We ran r²SCAN+rVV10 on La4IrSe2S in P2/m and found that its ε1 at 633 nm is 4.0 and its ε2 at 633 nm is 3.7.

When Cu₂Hg₂SF₆ in Fd-3m, no. 227 is calculated with r²SCAN, the F 2p orbital occupancy per atom is 5.7 and the barycentre of the filled part of the F 2p band referenced to the Fermi energy is -4.69 eV.

When CoRhIr6 in P4/mmm is calculated with r²SCAN, the bulk modulus K is 337 GPa.

When Fe₂CoGa in P4/mmm, no. 123 is calculated with r²SCAN, the μ_0M_s is 1.67 T and the P(EF) is -14 %. Experimentally, Fe2CoGa (L2_1, Fm-3m) has a saturation moment per atom of 1.27 μB.

We ran r²SCAN on MnSc₂Se₄ in C2/m, no. 12 and found that its average QTAIM atomic volume of Mn is 12.5 Å3, its average QTAIM atomic volume of Sc is 10.7 Å3 and its average QTAIM atomic volume of Se is 31.9 Å3.

When La₂Pt₃Al₅ in Ibam, no. 72 is calculated with r²SCAN, the optical absorption per unit volume of a small spherical particle in water between 400 and 700 nm is 17 μm²/μm³ and the optical absorption per unit volume of a small spherical particle in water between 700 and 1350 nm is 6.3 μm²/μm³.

When NaPu₅Cl₁₂ in C2/m, no. 12 is calculated with HSE06, the calculated band gap Eg is 0.00 eV.

We ran r²SCAN+rVV10 on AgUSe₃ in R-3, no. 148 and found that its ΔE to next VB (same spin) is 0.06 eV.

We ran r²SCAN shifted to the HSE06 gap on Mn₃Si₂Se₆ in P-31c, no. 163 and found that its calculated absorption onset relative to the band gap is 0.44 eV, its photon energy at which the direct absorption coefficient reaches 10 μm⁻¹ is 3.08 eV, its α at 589 nm (direct transitions only) is 0.00 per μm and its theoretical maximum power conversion efficiency of a 0.5 μm thick solar cell from direct absorption is 8.6 %.

When CrSbS2 in R-3m is calculated with r²SCAN, the hyperbolic bandwidth is 0.80 eV and the mean ε2 over 800–2500 nm (interband only, no Drude term) is 4.0.

We ran r²SCAN on NiGaSi in F-43m, no. 216 and found that its reflectivity (450 nm) is 54 %, its reflectivity (550 nm) is 32 %, its reflectivity (633 nm) is 32 % and its reflectivity (650 nm) is 35 %.

We ran r²SCAN on LaNb₂Os₂ in I4/mmm, no. 139 and found that its Im ε_inter at ħω = 0.5 eV is 54, its Im ε_inter at ħω = 0.75 eV is 31, its Im ε_inter at ħω = 1 eV is 26, its Im ε_inter at ħω = 1.25 eV is 22, its Im ε_inter at ħω = 1.5 eV is 27 and its Im ε_inter at ħω = 2 eV is 21.

When Y₄Se₂S in R-3m, no. 166 is calculated with r²SCAN+rVV10, the minimum Y–S interatomic distance is 2.74 Å and the minimum Y–Se interatomic distance is 2.87 Å.

We ran r²SCAN+U on Fe2P2O7 in P-1 and found that its bulk modulus K is 110 GPa.

When Mg₂WMoO₆ in P2₁/c, no. 14 is calculated with r²SCAN+U, the Mo-site Vzz is 5.19 ×10²¹ V/m², the asymmetry parameter of the electric field gradient at Mo is 0.20, the modulus of the molybdenum nuclear quadrupole coupling e²Qq/h is 2.76 MHz and the highest-frequency Mo NQR line is 0.821 MHz.

We ran r²SCAN on Ca₂Au₃Al₄Sn in P-4m2, no. 115 and found that its minimum Au–Al interatomic distance is 2.47 Å, its minimum Al–Sn interatomic distance is 2.72 Å and its minimum Ca–Al interatomic distance is 3.31 Å.